Calculated properties

formula; system; method; Hf-I separation at the saddle point (bond formed in the reaction) [angstrom]; O-H separation at the saddle point (bond formed in the reaction) [angstrom]; r(I-H) at the TS, bond broken [angstrom]; O-Hf interatomic distance at the saddle point, shorter of two bonds the reaction breaks [angstrom]; O–Hf distance at the saddle point, longer of two bonds broken by the reaction [angstrom]; lower bound on the imaginary-mode wavenumber of the transition state [1/cm]
hydroxylated monoclinic HfO2 (001) slab, 7.6 bridging OH per nm²; etch step *Hf + *OH + HI(g) → *Hf-I + H2O(g) (HI turning OH into H2O), lateral cell area of 1.06 nm²; r²SCAN+rVV10; 3.48; 1.59; 1.72; 2.20; 2.32; 163